PET-OMat-S (machine-learned potential) predicts that InGa3As2P2 (Pmm2) has a volume of 24 Å³/atom.